First-principles data

At the HSE06 + one-dimensional multiphonon theory level, Rh substituting for Si in zinc-blende GeSi in F4̄3m (ordered-alloy cell, N↑ − N↓ equivalent to 1 μB with defect charge 0 and 0 μB with defect charge -1) (remark: the same atoms are lower as another defect; from an extrapolated curve; depends on where the coupling is taken; such values missed their lab check badly, and real capture can be far faster) shows a direct nonradiative multiphonon electron capture cross section at T = 300 K, initial charge state 0 of 1.6e-15 cm², a direct nonradiative multiphonon electron capture cross section at T = 150 K, initial charge state 0 of 1.1e-15 cm², a direct nonradiative multiphonon electron capture cross section at T = 450 K, initial charge state 0 of 1.6e-15 cm², a Cn (300 K, direct multiphonon capture, defect charge q = 0 before capture) of 3.2e-08 cm³/s and an apparent activation energy for thermally activated electron capture, from σn(T) near 300 K, capture at charge 0 of 0.01 eV.

At the r2SCAN + one-dimensional multiphonon theory with HSE06 coupling level, Hg substituting for Zr in m-O₂Zr (total magnetization (μB): 1 for q = -3, 0 for q = -4) (remark: one charge is never the lowest (negative U); it has rearranged away from the named sites; other routes probably dominate; the repulsion is overstated; such values missed their lab check badly, and real capture can be far faster) shows a direct nonradiative multiphonon electron capture cross section at T = 300 K, initial charge state -3 of 4.2e-22 cm².

At the HSE06 + one-dimensional multiphonon theory level, a C interstitial in beta-Ga₂O₃ (total magnetic moment 1 μB for q = +1 and 0 μB for q = 0, metastable configuration at q = +1) (remark: one charge is never the lowest (negative U); other routes probably dominate; such values missed their lab check badly, and real capture can be far faster) shows a direct nonradiative multiphonon electron capture cross section at T = 300 K, initial charge state +1 of 2.2e-16 cm², a direct nonradiative multiphonon electron capture cross section at T = 150 K, initial charge state +1 of 4.9e-16 cm², a direct nonradiative multiphonon electron capture cross section at T = 450 K, initial charge state +1 of 1.3e-16 cm², a Cn (300 K, direct multiphonon capture, defect charge q = +1 before capture) of 4.8e-09 cm³/s and an apparent activation energy for thermally activated electron capture, from σn(T) near 300 K, capture at charge +1 of -0.03 eV.

According to r2SCAN + one-dimensional multiphonon theory with HSE06 coupling, a C monovacancy complexed with a Si monovacancy in 4H-CSi (on the hexagonal site of Si and the quasi-cubic site of C, magnetic moment 2 μB at charge 0 and 1 μB at charge -1, metastable configuration at charge -1) (remark: the spin is unsure; other routes probably dominate; such values missed their lab check badly, and real capture can be far faster) has a direct nonradiative multiphonon hole capture cross section at T = 300 K, initial charge state -1 of 1.1e-21 cm².

According to HISS + one-dimensional multiphonon theory with HSE06 coupling, N on O's site in monoclinic HfO2 in P21/c (on the O site with 3 Hf neighbours at a mean 2.08 Å, net spin 0 μB at charge +3 and 1 μB at charge +2, in a metastable form at charge +2) (remark: one charge is never the lowest (negative U); a lower electronic state was found; the carrier changes its orbital on the way; one vibration describes it poorly; from an extrapolated curve; near or past the s-wave limit, so it only shows fast capture; such values missed their lab check badly, and real capture can be far faster) has a direct nonradiative multiphonon electron capture cross section at T = 300 K, initial charge state +3 of 7.7e-13 cm².

At the r2SCAN + one-dimensional multiphonon theory with HSE06 coupling level, a substitutional Ag atom in Ge-I (total magnetization (μB): 1 for q = 0, 2 for q = -1) (remark: the spin is unsure; the carrier changes its orbital on the way; depends on the cell's size; other routes probably dominate; such values missed their lab check badly, and real capture can be far faster) shows a direct nonradiative multiphonon electron capture cross section at T = 300 K, initial charge state 0 of 4e-21 cm².

At the HSE06 + one-dimensional multiphonon theory level, W substituting for Hf in HfO₄Zr in Pc (total magnetization (μB): 2 for q = -2, 1 for q = -3) (remark: one charge is never the lowest (negative U); such values missed their lab check badly, and real capture can be far faster) shows a direct nonradiative multiphonon electron capture cross section at T = 300 K, initial charge state -2 of 2.3e-19 cm², a direct nonradiative multiphonon electron capture cross section at T = 150 K, initial charge state -2 of 3.8e-22 cm², a direct nonradiative multiphonon electron capture cross section at T = 450 K, initial charge state -2 of 3.3e-18 cm², a Cn (300 K, direct multiphonon capture, defect charge q = -2 before capture) of 2e-12 cm³/s and an apparent activation energy for thermally activated electron capture, from σn(T) near 300 K, capture at charge -2 of 0.20 eV.

At the r2SCAN + one-dimensional multiphonon theory with HSE06 coupling level, W substituting for Ga in hexagonal GaN (total magnetization (μB): 0 for q = +3, 1 for q = +2) (remark: other routes probably dominate; the repulsion is overstated; such values missed their lab check badly, and real capture can be far faster) shows a direct nonradiative multiphonon hole capture cross section at T = 300 K, initial charge state +2 of 5.9e-22 cm².

At the r2SCAN + one-dimensional multiphonon theory with HSE06 coupling level, a substitutional Ge atom complexed with a H interstitial in diamond cubic Si in Fd3̄m (total magnetic moment 1 μB for q = 0 and 0 μB for q = -1, metastable configuration at q = 0) (remark: one charge is never the lowest (negative U); from an extrapolated curve; other routes probably dominate; such values missed their lab check badly, and real capture can be far faster) shows a direct nonradiative multiphonon electron capture cross section at T = 300 K, initial charge state 0 of 2.6e-19 cm².

According to HISS + one-dimensional multiphonon theory with HSE06 coupling, N on Al's site in wurtzite AlN in P63mc (net spin 2 μB at charge -2 and 1 μB at charge -3, in a metastable form at charge -3) (remark: such values missed their lab check badly, and real capture can be far faster) has a direct nonradiative multiphonon electron capture cross section at T = 300 K, initial charge state -2 of 9.1e-19 cm².

At the r2SCAN + one-dimensional multiphonon theory with HSE06 coupling level, Ag substituting for Ga in GaInO₄Zn in P2/m (no cation disorder, net spin moment per supercell 0 μB in charge state 0 and 1 μB in charge state -1) (remark: such values missed their lab check badly, and real capture can be far faster) shows a direct nonradiative multiphonon electron capture cross section at T = 300 K, initial charge state 0 of 2.1e-15 cm².

At the HSE06 + one-dimensional multiphonon theory level, a N monovacancy in N₂OSi₂ in Cmc2₁ (total magnetization (μB): 1 for q = 0, 0 for q = -1) (remark: the same atoms are lower as another defect; other routes probably dominate; such values missed their lab check badly, and real capture can be far faster) shows a direct nonradiative multiphonon hole capture cross section at T = 300 K, initial charge state -1 of 4.9e-22 cm², a direct nonradiative multiphonon hole capture cross section at T = 150 K, initial charge state -1 of 2.9e-22 cm², a direct nonradiative multiphonon hole capture cross section at T = 450 K, initial charge state -1 of 1.8e-21 cm², a hole capture coefficient Cp at 300 K by direct multiphonon capture, initial charge state -1 of 3.8e-15 cm³/s and a local Arrhenius activation energy of the cross-section for capturing a hole at charge -1, near 300 K of 0.06 eV.

According to r2SCAN + one-dimensional multiphonon theory with HSE06 coupling, an In monovacancy in bixbyite In₂O₃ (In sublattice position coordinated by 6 O atoms, mean separation 2.19 Å, total spin magnetization 1 μB (charge state 0), 0 μB (charge state -1)) (remark: one charge is never the lowest (negative U); a lower electronic state was found; other routes probably dominate; such values missed their lab check badly, and real capture can be far faster) has a direct nonradiative multiphonon electron capture cross section at T = 300 K, initial charge state 0 of 1.5e-22 cm².

At the DD-r2SCAN + one-dimensional multiphonon theory with HSE06 coupling level, P substituting for N in β-N₄Si₃ in P6₃/m (3-coordinate N site, mean N–Si bond length 1.73 Å, spin-only moments 1 μB (charge +1) and 0 μB (charge 0), charge 0 in a higher-lying local minimum) (remark: one charge is never the lowest (negative U); such values missed their lab check badly, and real capture can be far faster) shows a direct nonradiative multiphonon hole capture cross section at T = 300 K, initial charge state 0 of 2.7e-21 cm².

At the DD-r2SCAN + one-dimensional multiphonon theory with HSE06 coupling level, Ga on Si's site next to interstitial H in alpha-quartz SiO2 in P3221 (net spin 1 μB at charge -1 and 0 μB at charge -2, in a metastable form at charge -2) (remark: it has rearranged away from the named sites; one charge is never the lowest (negative U); the pair isn't bound at some charges; the repulsion is overstated; such values missed their lab check badly, and real capture can be far faster) shows a direct nonradiative multiphonon electron capture cross section at T = 300 K, initial charge state -1 of 2.1e-17 cm².

According to HSE06 + one-dimensional multiphonon theory, Sb on Al's site in alpha-Al2O3 in R-3c (net spin 1 μB at charge -1 and 0 μB at charge -2) (remark: such values missed their lab check badly, and real capture can be far faster) has a direct nonradiative multiphonon electron capture cross section at T = 300 K, initial charge state -1 of 1.5e-18 cm², a direct nonradiative multiphonon electron capture cross section at T = 150 K, initial charge state -1 of 4e-19 cm², a direct nonradiative multiphonon electron capture cross section at T = 450 K, initial charge state -1 of 2.5e-18 cm², a Cn (300 K, direct multiphonon capture, defect charge q = -1 before capture) of 2.7e-11 cm³/s and an apparent activation energy for thermally activated electron capture, from σn(T) near 300 K, capture at charge -1 of 0.04 eV.